First-principles data

Sn-substituted Pca2₁ Hf₀.₅Zr₀.₅O₂, 6.25% of cation sites ((111) film, biaxial strain ε = 0%, one quasi-random cation arrangement in a Hf₁₅Zr₁₅Sn₂O₆₄ cell) was studied in r²SCAN+rVV10 (remark: not checked against measurements), where its direction-averaged clamped-strain static permittivity equals 22.7, its through-thickness static dielectric constant at fixed strain equals 22.4, its direction-averaged optical permittivity equals 4.88, its ε11^S (static, a = long axis) equals 19.6, its ε22^S (static) equals 24.2 and its static dielectric tensor component ε33 at fixed strain, with 3 along the polar axis c equals 24.3. H interstitial in an amorphous Ga-Zn mixed oxide (Ga:Zn = 1:5 by moles of metal) (150-atom supercell, sample 5, EF at the CBM, referenced to ½H₂) was studied in DD-PBE0 (remark: a learned potential made the glass; not checked against measurements), where its site-minimum formation energy, charge +1 equals -0.38 eV and its minimum E_form over sites (q = -1, non-hydride structures omitted at q = -1) equals 0.05 eV.